Calculated properties

Within DFT-HSE06, AlGaIr2Mn2Ti2 (P-4m2, #115) (on the lattice of Ti2Mn2Co2GaAl) is found to have a total magnetic moment per atom of 0.2 μB/atom.
MoTiS2Te2 (P-6m2, #187) (on the lattice of ZrMoS2Te2) was studied in DFT (LDA), where its total magnetic moment per atom equals 0.0 μB/atom.
Within BEEF-vdW, Pd2Co2Ir (P4/n, #85) is found to have a total magnetic moment per atom of 1.0 μB/atom.
MnLiNaS2 (Cm, #8) was studied in DFT-HSE06, where its total magnetic moment per atom equals 0.0 μB/atom.